Calculations on the reaction Ru(Me-amd)2(CO)2* → Ru(Me-amd)(CO)2* + Me-amd* on Ru(10-15) precovered with 5.9 NH per nm² (1.69 nm² cell, Me-amd: N,N'-dimethylacetamidinate) with harmonic transition-state theory on r²SCAN+rVV10//rev-vdW-DF2 (remark: the same calculation in rev-vdW-DF2 missed its lab check on clean surfaces' barriers; the layer rearranges into a higher form than its reference, and a lower one may exist; the search may have missed a lower arrangement of the layer; may be too fast, as any rise to the separated fragments isn't counted) yield a log10 of the forward rate constant in s⁻¹ at 200 °C of 8.9, a log10 of the forward rate constant in s⁻¹ at 300 °C of 9.6, a log10 of the forward rate constant in s⁻¹ at 400 °C of 10.0 and a log10(sr) at 300 °C, with sr the reactive sticking coefficient without blocking by the layer of 0.0. With harmonic transition-state theory on r²SCAN+rVV10//rev-vdW-DF2, we obtain for the H-transfer step from adsorbed CC(O)CCHO to the Ir(100) surface, CC(O)CCHO* → CC(O)CCO* + H* (remark: the same calculation in rev-vdW-DF2 missed its lab check on barriers) a log10 of the forward rate constant in s⁻¹ at 200 °C of 2.8, a log10 of the forward rate constant in s⁻¹ at 300 °C of 4.7, a log10 of the forward rate constant in s⁻¹ at 400 °C of 6.0 and a log10(k_rev/s⁻¹) at 300 °C, per site at unit coverages of 4.3. With harmonic transition-state theory on optB88-vdW//rev-vdW-DF2, we obtain for CH2CCH* + O* -> CHCCH* + OH* on Rh (100) (remark: the same calculation in rev-vdW-DF2 missed its lab check on barriers) a log10 k_fwd (s⁻¹ per site, unit coverages) at 200 °C of 2.4, a log10 k_fwd (s⁻¹ per site, unit coverages) at 300 °C of 4.2, a log10 k_fwd (s⁻¹ per site, unit coverages) at 400 °C of 5.5 and a log10(k_rev/s⁻¹) at 300 °C, per site at unit coverages of 5.9. Calculations on the reaction MoCp2Cl2* → MoCpCl2* + (Cp)* on Mo(110) precovered with 1.7 (Cp) per nm² (slab area 1.75 × 10⁻¹⁴ cm² per cell) with harmonic transition-state theory on rev-vdW-DF2 (remark: this method missed its lab check on clean surfaces' barriers; an adsorbed state may be short-lived; the path may rise further; only an estimate, as no saddle converged; may be too fast, as any rise to the separated fragments isn't counted) yield a log10 of the forward rate constant in s⁻¹ at 200 °C of 7.5, a log10 of the forward rate constant in s⁻¹ at 300 °C of 8.3 and a log10 of the forward rate constant in s⁻¹ at 400 °C of 8.9.